## RuGe2 in C2/m
DFT (PBEsol) results
volume: 15 Å³/atom

## wulfenite (PbMoO4) in I41/a, (001) slab
r2SCAN meta-GGA results
surface energy per unit area: 0.3 J/m2

## CaTi2SnO6 in Amm2, (010) slab
r2SCAN meta-GGA results
r2SCAN E_ads(H2, molecular): -0.12 eV

## chalcopyrite CuAlSe2 in I-42d
HSE06+D3 results
calculated smallest direct gap: 2.48 eV
density ρ: 4.92 g cm⁻³
decomposition energy ΔEd (compound minus competing phases): -49 meV per atom
experiment: band gap = 2.71 eV (chalcopyrite), density = 4.7 g/cm³ (chalcopyrite)

## LaNiCd in P-62m
r2SCAN meta-GGA results
net spin moment: 0.0 μ_B/atom

## Nb2C in P-3m1, neutral C-site vacancy (V_C)
r2SCAN meta-GGA results
total magnetic moment difference (cell with one vacancy minus perfect cell): 0.00 Bohr magnetons

## Ca3PdSb2 in Pnma
r2SCAN+rVV10 results
density ρ: 4.74 g cm⁻³
decomposition energy ΔEd (compound minus competing phases): -23 meV per atom
E_coh: 3.91 eV/atom

## AgZnGaTe3 in C2221
the study of doping limits (r2SCAN+rVV10, against HSE06's band edges) results
p-type doping limit relative to the valence band maximum: 0.11 eV
n-type doping limit below the conduction band minimum: 0.61 eV